First-principles data

At the SevenNet-0 (machine-learned potential) level, YRhH6 (yttrium rhodium hydride) in R-3m, #166 shows a volume per atom of 8.9 Å³/atom.